{"formula": "SnRbF3", "sg": "Pmmn, #59", "xc": "r2SCAN+rVV10", "in-plane electron effective mass [m_e]": 0.58, "electron density-of-states effective mass [m_e]": 2.8, "CB effective density of states at room temperature [cm⁻³]": 1.2e+20, "energy separation between the two lowest conduction bands [eV]": 0.00, "effective mass (holes) [m_e]": 2.7, "in-plane hole effective mass m*h,∥ [m_e]": 1.8}
{"formula": "MnGaSe3", "sg": "C2/m", "xc": "r2SCAN+rVV10", "in-plane electron effective mass [m_e]": 4.0, "electron density-of-states effective mass [m_e]": 7.3, "CB effective density of states at room temperature [cm⁻³]": 5e+20, "energy difference from the first conduction band to the next with the same spin [eV]": 0.00, "effective mass (holes) [m_e]": 0.84, "in-plane hole effective mass m*h,∥ [m_e]": 1.2}
{"formula": "SnSeS", "sg": "Pmn2_1, #31", "xc": "r2SCAN+rVV10", "in-plane electron effective mass [m_e]": 0.32, "electron density-of-states effective mass [m_e]": 0.46, "CB effective density of states at room temperature [cm⁻³]": 7.7e+18, "energy separation between the two lowest conduction bands [eV]": 0.00, "effective mass (holes) [m_e]": 0.83, "in-plane hole effective mass m*h,∥ [m_e]": 0.61}
{"formula": "Pb2MnBr6", "sg": "C2/m", "xc": "r2SCAN+U+rVV10", "in-plane electron effective mass [m_e]": 0.53, "electron density-of-states effective mass [m_e]": 0.82, "CB effective density of states at room temperature [cm⁻³]": 1.8e+19, "energy difference from the first conduction band to the next with the same spin [eV]": 0.31, "effective mass (holes) [m_e]": 5.0, "in-plane hole effective mass m*h,∥ [m_e]": 3.9}
{"formula": "RhAuCl4", "sg": "C2/c, #15", "xc": "r2SCAN+rVV10", "in-plane electron effective mass [m_e]": 4.7, "electron density-of-states effective mass [m_e]": 9.3, "CB effective density of states at room temperature [cm⁻³]": 7.1e+20, "energy separation between the two lowest conduction bands [eV]": 0.00, "effective mass (holes) [m_e]": 6.0, "in-plane hole effective mass m*h,∥ [m_e]": 4.3}
{"formula": "Ag4SCl2", "sg": "P2_1/m, #11", "xc": "r2SCAN+rVV10", "in-plane electron effective mass [m_e]": 0.38, "electron density-of-states effective mass [m_e]": 0.48, "CB effective density of states at room temperature [cm⁻³]": 8.4e+18, "energy separation between the two lowest conduction bands [eV]": 0.72, "effective mass (holes) [m_e]": 1.7, "in-plane hole effective mass m*h,∥ [m_e]": 1.2}
{"formula": "SiAsH", "sg": "Pm, #6", "xc": "r2SCAN+rVV10", "in-plane electron effective mass [m_e]": 0.18, "electron density-of-states effective mass [m_e]": 0.40, "CB effective density of states at room temperature [cm⁻³]": 6.5e+18, "energy separation between the two lowest conduction bands [eV]": 1.69, "effective mass (holes) [m_e]": 0.74, "in-plane hole effective mass m*h,∥ [m_e]": 1.1}
{"formula": "magnesium telluride", "sg": "Cmcm, #63", "xc": "r2SCAN+rVV10", "in-plane electron effective mass [m_e]": 0.35, "electron density-of-states effective mass [m_e]": 0.75, "CB effective density of states at room temperature [cm⁻³]": 1.6e+19, "energy separation between the two lowest conduction bands [eV]": 0.10, "effective mass (holes) [m_e]": 0.85, "in-plane hole effective mass m*h,∥ [m_e]": 1.3}
{"formula": "SnZrSe4", "sg": "Cmc2_1, #36", "xc": "r2SCAN+rVV10", "in-plane electron effective mass [m_e]": 0.52, "electron density-of-states effective mass [m_e]": 1.2, "CB effective density of states at room temperature [cm⁻³]": 3.2e+19, "energy separation between the two lowest conduction bands [eV]": 0.00, "effective mass (holes) [m_e]": 0.49, "in-plane hole effective mass m*h,∥ [m_e]": 0.39}
{"formula": "ErTbSe2Br2", "sg": "Pmm2, #25", "xc": "r2SCAN+rVV10", "in-plane electron effective mass [m_e]": 0.99, "electron density-of-states effective mass [m_e]": 1.6, "CB effective density of states at room temperature [cm⁻³]": 4.9e+19, "energy separation between the two lowest conduction bands [eV]": 0.10, "effective mass (holes) [m_e]": 0.77, "in-plane hole effective mass m*h,∥ [m_e]": 0.52}
{"formula": "C2H7GdO8S", "sg": "P-1, #2", "xc": "r2SCAN+rVV10", "in-plane electron effective mass [m_e]": 45, "electron density-of-states effective mass [m_e]": 18, "CB effective density of states at room temperature [cm⁻³]": 1.9e+21, "energy difference from the first conduction band to the next with the same spin [eV]": 0.00, "exchange splitting between the conduction band minima of the two spin channels [eV]": 0.68, "effective mass (holes) [m_e]": 24}
{"formula": "C28H16Cu2F8N2O10", "sg": "P-1, #2", "xc": "r2SCAN+rVV10", "in-plane electron effective mass [m_e]": 13, "electron density-of-states effective mass [m_e]": 6.5, "CB effective density of states at room temperature [cm⁻³]": 4.2e+20, "energy difference from the first conduction band to the next with the same spin [eV]": 0.04, "exchange splitting between the conduction band minima of the two spin channels [eV]": 1.47, "effective mass (holes) [m_e]": 21}
{"formula": "USe2Br2", "sg": "P-1, #2", "xc": "r2SCAN+rVV10", "in-plane electron effective mass [m_e]": 28, "electron density-of-states effective mass [m_e]": 14, "CB effective density of states at room temperature [cm⁻³]": 1.4e+21, "energy difference from the first conduction band to the next with the same spin [eV]": 0.00, "hole density-of-states effective mass [m_e]": 24, "VB effective density of states at room temperature [cm⁻³]": 2.9e+21}
{"formula": "NaSeO2", "sg": "P2/c", "xc": "r2SCAN+rVV10", "in-plane electron effective mass [m_e]": 0.68, "electron density-of-states effective mass [m_e]": 3.7, "CB effective density of states at room temperature [cm⁻³]": 1.8e+20, "energy separation between the two lowest conduction bands [eV]": 0.01, "effective mass (holes) [m_e]": 2.0, "in-plane hole effective mass m*h,∥ [m_e]": 1.4}
{"formula": "GdIBr", "sg": "Pm, #6", "xc": "r2SCAN+rVV10", "in-plane electron effective mass [m_e]": 0.82, "electron density-of-states effective mass [m_e]": 3.7, "CB effective density of states at room temperature [cm⁻³]": 1.8e+20, "energy difference from the first conduction band to the next with the same spin [eV]": 0.06, "effective mass (holes) [m_e]": 5.7, "in-plane hole effective mass m*h,∥ [m_e]": 4.9}
{"formula": "RhS2O6F2", "sg": "P-1", "xc": "r2SCAN+rVV10", "in-plane electron effective mass [m_e]": 13, "electron density-of-states effective mass [m_e]": 9.7, "CB effective density of states at room temperature [cm⁻³]": 7.6e+20, "energy difference from the first conduction band to the next with the same spin [eV]": 0.58, "effective mass (holes) [m_e]": 7.8, "in-plane hole effective mass m*h,∥ [m_e]": 5.3}
{"formula": "NbS2F2", "sg": "P-1, #2", "xc": "r2SCAN+rVV10", "in-plane electron effective mass [m_e]": 2.2, "electron density-of-states effective mass [m_e]": 5.5, "CB effective density of states at room temperature [cm⁻³]": 3.3e+20, "energy separation between the two lowest conduction bands [eV]": 0.49, "effective mass (holes) [m_e]": 7.1, "in-plane hole effective mass m*h,∥ [m_e]": 12}
{"formula": "C4H8BF4LiO", "sg": "P2_1/c, #14", "xc": "r2SCAN+rVV10", "in-plane electron effective mass [m_e]": 1.2, "electron density-of-states effective mass [m_e]": 1.4, "CB effective density of states at room temperature [cm⁻³]": 3.9e+19, "energy separation between the two lowest conduction bands [eV]": 0.50, "effective mass (holes) [m_e]": 21, "in-plane hole effective mass m*h,∥ [m_e]": 15}
{"formula": "PdCeCl6", "sg": "P-1, #2", "xc": "r2SCAN+rVV10", "in-plane electron effective mass [m_e]": 4.5, "electron density-of-states effective mass [m_e]": 9.3, "CB effective density of states at room temperature [cm⁻³]": 7.1e+20, "energy separation between the two lowest conduction bands [eV]": 0.01, "effective mass (holes) [m_e]": 5.5, "in-plane hole effective mass m*h,∥ [m_e]": 8.2}
{"formula": "AgGaI4O12", "sg": "P-1, #2", "xc": "r2SCAN+rVV10", "in-plane electron effective mass [m_e]": 1.9, "electron density-of-states effective mass [m_e]": 2.6, "CB effective density of states at room temperature [cm⁻³]": 1.1e+20, "energy separation between the two lowest conduction bands [eV]": 0.01, "effective mass (holes) [m_e]": 8.7, "in-plane hole effective mass m*h,∥ [m_e]": 6.1}
{"formula": "SnVBr4", "sg": "P2/m", "xc": "r2SCAN+U+rVV10", "in-plane electron effective mass [m_e]": 0.75, "electron density-of-states effective mass [m_e]": 1.5, "CB effective density of states at room temperature [cm⁻³]": 4.5e+19, "energy difference from the first conduction band to the next with the same spin [eV]": 0.46, "exchange splitting between the conduction band minima of the two spin channels [eV]": 0.05, "effective mass (holes) [m_e]": 2.1}
{"formula": "ReTlOCl4", "sg": "C2/m, #12", "xc": "r2SCAN+rVV10", "in-plane electron effective mass [m_e]": 0.54, "electron density-of-states effective mass [m_e]": 4.1, "CB effective density of states at room temperature [cm⁻³]": 2.1e+20, "energy difference from the first conduction band to the next with the same spin [eV]": 0.01, "effective mass (holes) [m_e]": 2.0, "in-plane hole effective mass m*h,∥ [m_e]": 1.9}
{"formula": "InGaS3", "sg": "Cmc21", "xc": "r2SCAN+rVV10", "in-plane electron effective mass [m_e]": 0.25, "electron density-of-states effective mass [m_e]": 0.25, "CB effective density of states at room temperature [cm⁻³]": 3.1e+18, "energy separation between the two lowest conduction bands [eV]": 0.52, "effective mass (holes) [m_e]": 1.0, "in-plane hole effective mass m*h,∥ [m_e]": 1.6}
{"formula": "MgRbAsS3", "sg": "P2_1/m, #11", "xc": "r2SCAN+rVV10", "in-plane electron effective mass [m_e]": 0.32, "electron density-of-states effective mass [m_e]": 1.5, "CB effective density of states at room temperature [cm⁻³]": 4.6e+19, "energy separation between the two lowest conduction bands [eV]": 0.90, "effective mass (holes) [m_e]": 1.2, "in-plane hole effective mass m*h,∥ [m_e]": 0.86}
{"formula": "heptascandium decachloride", "sg": "C2/m, #12", "xc": "DFT (r2SCAN)", "in-plane electron effective mass [m_e]": 11, "electron density-of-states effective mass [m_e]": 6.8, "CB effective density of states at room temperature [cm⁻³]": 4.4e+20, "energy difference from the first conduction band to the next with the same spin [eV]": 0.00, "exchange splitting between the conduction band minima of the two spin channels [eV]": 0.02, "effective mass (holes) [m_e]": 5.8}
{"formula": "NbAgCl6", "sg": "C2/m, #12", "xc": "r2SCAN+rVV10", "in-plane electron effective mass [m_e]": 1.5, "electron density-of-states effective mass [m_e]": 3.1, "CB effective density of states at room temperature [cm⁻³]": 1.4e+20, "energy separation between the two lowest conduction bands [eV]": 0.16, "effective mass (holes) [m_e]": 1.7, "in-plane hole effective mass m*h,∥ [m_e]": 1.4}
{"formula": "Y2OBr3", "sg": "C2/m, #12", "xc": "r2SCAN+rVV10", "in-plane electron effective mass [m_e]": 1.8, "electron density-of-states effective mass [m_e]": 2.6, "CB effective density of states at room temperature [cm⁻³]": 1e+20, "energy separation between the two lowest conduction bands [eV]": 0.54, "effective mass (holes) [m_e]": 13, "in-plane hole effective mass m*h,∥ [m_e]": 9.3}
{"formula": "Ca5SrBr12", "sg": "C2/m, #12", "xc": "r2SCAN+rVV10", "in-plane electron effective mass [m_e]": 0.74, "electron density-of-states effective mass [m_e]": 2.4, "CB effective density of states at room temperature [cm⁻³]": 9.5e+19, "energy separation between the two lowest conduction bands [eV]": 0.06, "effective mass (holes) [m_e]": 1.2, "in-plane hole effective mass m*h,∥ [m_e]": 2.3}
{"formula": "CuCd3Br8", "sg": "C2/m", "xc": "r2SCAN+rVV10", "in-plane electron effective mass [m_e]": 46, "electron density-of-states effective mass [m_e]": 16, "CB effective density of states at room temperature [cm⁻³]": 1.6e+21, "energy difference from the first conduction band to the next with the same spin [eV]": 2.21, "effective mass (holes) [m_e]": 3.4, "in-plane hole effective mass m*h,∥ [m_e]": 3.3}
{"formula": "Fe3Te2Se", "sg": "Cmm2", "xc": "r2SCAN+rVV10", "in-plane electron effective mass [m_e]": 2.7, "electron density-of-states effective mass [m_e]": 5.8, "CB effective density of states at room temperature [cm⁻³]": 3.5e+20, "energy difference from the first conduction band to the next with the same spin [eV]": 0.00, "effective mass (holes) [m_e]": 1.3, "in-plane hole effective mass m*h,∥ [m_e]": 0.88}
{"formula": "ordered Rb0.5K0.5NH2", "sg": "Pm, #6", "xc": "r2SCAN+rVV10", "in-plane electron effective mass [m_e]": 0.43, "electron density-of-states effective mass [m_e]": 0.43, "CB effective density of states at room temperature [cm⁻³]": 7.1e+18, "energy separation between the two lowest conduction bands [eV]": 1.65, "effective mass (holes) [m_e]": 1.9, "in-plane hole effective mass m*h,∥ [m_e]": 1.3}
{"formula": "NaCl5", "sg": "Cm, #8", "xc": "r2SCAN+rVV10", "in-plane electron effective mass [m_e]": 1.1, "electron density-of-states effective mass [m_e]": 2.9, "CB effective density of states at room temperature [cm⁻³]": 1.2e+20, "energy separation between the two lowest conduction bands [eV]": 1.09, "effective mass (holes) [m_e]": 1.8, "in-plane hole effective mass m*h,∥ [m_e]": 1.5}